Computed values

When tetragonal Hf₀.₅Zr₀.₅O₂ (P42/nmc) whose cation sites are 3.12% Y and 3.12% Sc and whose O sites are 1.56% vacant for charge compensation (fully relaxed Hf₁₅Zr₁₅YScO₆₃ supercell, one special quasi-random structure) is calculated with r2SCAN (remark: not checked against measurements; the tetragonal cell has distorted in this method), the shortest edge of the pseudocubic cell is 5.091 Å, the middle edge of the pseudocubic cell is 5.113 Å and the longest edge of the pseudocubic cell is 5.220 Å.
When the reaction [C2H5O]* + Mo(CO)6 → [C2H5O]Mo(CO)5* + CO at a full inhibitor layer of ethanol (bound by EtOH + OH* → C2H5O* + H2O; 5.4 per nm²) on amorphous Al₂O₃ film surface with an areal OH density of 7.2/nm² (in-plane cell area 1.11 nm², pressure of the gas 10 Pa) is calculated with transition-state theory on HSE06-D3(BJ)//r2SCAN+rVV10 (remark: not checked against measurements; one patch of a glass that a learned potential made; the slab has a lower form; with estimated vibrations), the log10 of the net rate per site in s⁻¹, ignoring competing reactions (150 °C) is -15.9, the log10 of the net rate per site in s⁻¹, ignoring competing reactions (250 °C) is -12.9 and the log10 of the net rate per site in s⁻¹, ignoring competing reactions (350 °C) is -10.8.
We ran HSE06 on La diffusing interstitially in HfO₄Si [I4₁/amd] (path: the lowest for long-range travel along one line, charge +3) (remark: not checked against measurements) and found that its lowest principal value of the saddle's elastic dipole less the ground state's orientation average (positive if it expands the crystal) is -28.1 eV, its middle principal value of the saddle's elastic dipole less the ground state's orientation average (positive if it expands the crystal) is 12.2 eV and its highest principal value of the saddle's elastic dipole less the ground state's orientation average (positive if it expands the crystal) is 22.8 eV.
We ran r2SCAN on an O atom (neighbours Zn at 1.84 Å (which has 4 O), Zn at 1.89 Å (4 O), Zn at 1.91 Å (3 O); 2.93 Å from the defect) at interstitial H (charge -1; as H on metal; nearest metals Zn at 1.6 Å, Zn at 1.7 Å, Zn at 3.2 Å, Zn at 3.2 Å and Zn at 3.2 Å) in amorphous Ga-Zn-O with Ga:Zn = 1:5 (remark: such values missed their lab check; a learned potential made the glass; usually not the lowest form at this charge) and found that its quadrupole coupling C_Q of ¹⁷O is 5.01 MHz and its field-gradient asymmetry η is 0.01.